r2SCAN meta-GGA gives BaCu2O4 (C2/m) a crystal density of 4.96 g/cc and a cohesive energy per atom of 4.43 eV/atom.
r²SCAN+rVV10 gives W$_{17}$RuNbS$_{35}$ (P3m1) a crystal density of 7.64 g/cc, an energy relative to competing phases of 62 meV per atom and a cohesive energy per atom of 5.74 eV/atom.